Computed values

Calculations on orthorhombic CaPdSn2 intermetallic (No. 63) (same cell size and shape as BaPdSn2) with HSE yield a density of states N(E) averaged over approximately EF ± 0.2 eV of 0.395 states/eV per atom.
With rev-vdW-DF2, we obtain for TaNbS4 (P-6m2) a density of states N(E) averaged over approximately EF ± 0.2 eV of 0.854 states/eV per atom.
With GGA-PBEsol, we obtain for orthorhombic AgCuAl3 intermetallic (No. 44) (same cell size and shape as NiCuAl3) a density of states N(E) averaged over approximately EF ± 0.2 eV of 0.365 states/eV per atom.
Calculations on MoPSb (Cmc21) (-0.8% biaxial strain in the (100) plane) with DFT-LDA yield a density of states N(E) averaged over approximately EF ± 0.2 eV of 0.239 states/eV per atom.
Calculations on trigonal titanium cobalt platinum silicide TiCo2PtSi5 (No. 156) with MS-PBEl yield a density of states N(E) averaged over approximately EF ± 0.2 eV of 0.433 states/eV per atom.
Calculations on tetragonal Al2Cu2NiPtTa2 (No. 115) with WC yield a density of states N(E) averaged over approximately EF ± 0.2 eV of 0.454 states/eV per atom.
Calculations on tetragonal BaPdGa6 intermetallic (No. 123) (under biaxial strain of +1% in the (001) plane) with TM (remark: doubtful) yield a density of states N(E) averaged over approximately EF ± 0.2 eV of 0.372 states/eV per atom.
Calculations on monoclinic B2C2La3N2 (No. 12) (under biaxial strain of +0.5% in the (100) plane) with rMS-RPBEl yield a density of states N(E) averaged over approximately EF ± 0.2 eV of 0.225 states/eV per atom.
With r²SCAN, we obtain for tetragonal hafnium chromium nitride HfCr3N2 (No. 99) (remark: doubtful) a density of states N(E) averaged over approximately EF ± 0.2 eV of 0.379 states/eV per atom, a spin polarization near EF of -12.38 %, a Voigt–Reuss–Hill shear modulus of 146.3 GPa, an aggregate Young's modulus Y (VRH) of 323.8 GPa, a C11 of 340.1 GPa and a C12 of 48.01 GPa.
With DFT-LDA, we obtain for TiPt3Au2 (Cmmm) a density of states N(E) averaged over approximately EF ± 0.2 eV of 0.502 states/eV per atom.
Calculations on monoclinic Ca2Ag2AlSn3 intermetallic (No. 8) (under 0.5 GPa pressure) with r²SCAN yield a density of states N(E) averaged over approximately EF ± 0.2 eV of 0.387 states/eV per atom, a Voigt–Reuss–Hill shear modulus of 19.84 GPa, an aggregate Young's modulus Y (VRH) of 53.41 GPa, a polycrystalline Poisson's ratio ν (Hill average) of 0.346, a longitudinal wave speed cL in a polycrystal of 3.755 km/s and an aggregate shear-wave velocity VS of 1.823 km/s.
Calculations on tetragonal MoFeIr2 intermetallic (No. 123) (uniaxially strained by +2.4% along [001], zero transverse strain) with r²SCAN yield a density of states N(E) averaged over approximately EF ± 0.2 eV of 0.644 states/eV per atom, a mean Fermi velocity ⟨vF⟩ of 4.265 10⁵ m/s, an E(ε) − E(0) of 13.07 meV/atom and a σ (uniaxial, tension positive) of 12.59 GPa.
Calculations on Ti2MnIr2PdGa2 (P-4m2) with r²SCAN yield a density of states N(E) averaged over approximately EF ± 0.2 eV of 0.287 states/eV per atom.
Calculations on orthorhombic Ge5Pb2Sn (No. 25) (uniaxially strained by -2.25% along [001], zero transverse strain) with GGA-PBEsol yield a density of states N(E) averaged over approximately EF ± 0.2 eV of 0.134 states/eV per atom, an E(ε) − E(0) of 3.640 meV/atom and a σ (uniaxial, tension positive) of -1.641 GPa.
With r²SCAN, we obtain for tetragonal Fe7Al intermetallic (No. 139) (+3.6% (001) biaxial strain, out-of-plane dimension fixed) a density of states N(E) averaged over approximately EF ± 0.2 eV of 0.639 states/eV per atom, a spin polarization near EF of -48.79 %, a highest spin moment of any atom of 2.801 μB, a μ_orb of the most magnetic element of 0.045 μB, an E(ε) − E(0) of 32.76 meV/atom and a mean in-plane stress σ∥ (positive = tensile) of 10.81 GPa.
Calculations on orthorhombic IrCoRhAl4 intermetallic (No. 38) with r²SCAN yield a density of states N(E) averaged over approximately EF ± 0.2 eV of 0.381 states/eV per atom.